DFT results

Crystal & Symmetry & Case & Functional & Remark & WF [eV] \\
\hline
GaCoMo & F-43m, no. 216 & (110) surface plane, film 9.8 angstroms in thickness & HISS & - & 4.24 \\
VHf$_{2}$N$_{3}$ & P-3m1, no. 164 & (10-10) surface plane, film 10.8 angstroms in thickness & HSE06 & doubtful & 3.57 \\
Co$_{2}$Fe$_{6}$N & I4/mmm, no. 139 & (101) surface plane, film 16.5 angstroms in thickness & r2SCAN & - & 4.69 \\
Ga$_{2}$InNi$_{2}$ & - & slab cut parallel to the (10-10) plane, thickness t ≈ 11 Å (ordered-cell indices), Al substitution at the outermost Ga sites & MVS & - & 4.83 \\
InAgY$_{4}$ & P4/mmm, no. 123 & (110) surface plane, film 7.5 angstroms in thickness & HISS & - & 3.08 \\
PtHf$_{6}$Se$_{2}$ & P-62m, no. 189 & (10-10) surface plane, film 12.8 angstroms in thickness & HSE06 & - & 3.84 \\
Pt$_{3}$Mo & Pmmm, no. 47 & (110) surface plane, film 6.8 angstroms in thickness & r²SCAN+SOC & - & 5.37 \\
ZnPt$_{6}$La$_{2}$ & - & slab cut parallel to the (0001) plane, thickness t ≈ 12 Å (ordered-cell indices), Ir substitution at the outermost Pt sites & vdW-DF-cx & - & 5.44 \\
TiHf$_{2}$N & Immm, no. 71 & (010) surface plane, film 6.1 angstroms in thickness & PBEsol & - & 3.43 \\
Mo$_{4}$Ta$_{5}$Hf & P4/mmm, no. 123 & (110) surface plane, film 4.5 angstroms in thickness & r2SCAN & - & 4.46 \\
CuBaSe$_{2}$ & P4/nmm, no. 129 & (100) surface plane, film 9.1 angstroms in thickness & r2SCAN & - & 4.71 \\
NaCl-type DyS & - & (110) surface plane, film 7.8 angstroms in thickness & PBEsol & not the ground state; doubtful: the run may have ended in a false, metastable or unconverged electronic or spin state & 2.69 \\